Calculated properties

At the r²SCAN level, ScTl3F6 [R-3, No. 148] shows a density of 6.78 g/cm³, an energy above competing phases of -1 meV/atom and a cohesive energy of 4.42 eV/atom. At the r²SCAN+D4 level, TiTeO4 [C2/c, No. 15] shows a density of 5.53 g/cm³. At the r²SCAN level, MnKSb [P4/nmm, No. 129] shows a density of 4.03 g/cm³, an energy above competing phases of -172 meV/atom and a cohesive energy of 2.77 eV/atom. According to r²SCAN+rVV10, VSbO5 [P21/m, No. 11] has a density of 5.17 g/cm³, an energy above competing phases of 120 meV/atom and a cohesive energy of 5.03 eV/atom.